DFT results

DFT (PBE) run on AgKTe (space group P4/nmm, No. 129) finished: wavenumber of the lowest-lying optical phonon at the Brillouin zone centre (negative if imaginary) = 15.95 1/cm
MACE-MPA-0 (machine-learned potential) run on Sr2OsO2S2 (space group Imm2) finished: wavenumber of the lowest-lying optical phonon at the Brillouin zone centre (negative if imaginary) = -76.36 1/cm
DFT (PBEsol) run on Zn3MgO4 (space group P3m1, No. 156), -3% uniaxial strain along [0001] finished: wavenumber of the lowest-lying optical phonon at the Brillouin zone centre (negative if imaginary) = 75.57 1/cm
DFT (PBE) run on MnP-type iridium monosilicide (space group Pnma, No. 62), +4.5% shear strain between [100] and [010] finished: wavenumber of the lowest-lying optical phonon at the Brillouin zone centre (negative if imaginary) = 79.05 1/cm
DFT (PBEsol) run on Al2AsSb (space group P3m1, No. 156), -3% biaxial strain in the (0001) plane, other dimensions held finished: wavenumber of the lowest-lying optical phonon at the Brillouin zone centre (negative if imaginary) = 30.87 1/cm
PET-MAD-S 1.6 (machine-learned potential) run on HgK2F2Cl2 (space group I4/mmm, No. 139) finished: wavenumber of the lowest-lying optical phonon at the Brillouin zone centre (negative if imaginary) = -51.89 1/cm
DFT-LDA run on In2GaSb3 (space group P3m1) finished: wavenumber of the lowest-lying optical phonon at the Brillouin zone centre (negative if imaginary) = 31.68 1/cm
MACE-MPA-0 (machine-learned potential) run on Hf3V2 (space group P3m1) finished: wavenumber of the lowest-lying optical phonon at the Brillouin zone centre (negative if imaginary) = -26.92 1/cm
DFT (PBEsol) run on SrIn2Ag (space group P4/mmm), +3% uniaxial strain along [100], other dimensions held finished: wavenumber of the lowest-lying optical phonon at the Brillouin zone centre (negative if imaginary) = 66.56 1/cm
PET-OMAD-S (machine-learned potential) run on SnBe2LiGe (space group P4/nmm, No. 129) finished: wavenumber of the lowest-lying optical phonon at the Brillouin zone centre (negative if imaginary) = 59.30 1/cm
DFT (PBEsol) run on As3Sb (space group Pm, No. 6), at 0.5 GPa finished: wavenumber of the lowest-lying optical phonon at the Brillouin zone centre (negative if imaginary) = 62.68 1/cm
CHGNet 0.3.0 (machine-learned potential) run on NiMgTi2O6 (space group R3) finished: wavenumber of the lowest-lying optical phonon at the Brillouin zone centre (negative if imaginary) = 168.2 1/cm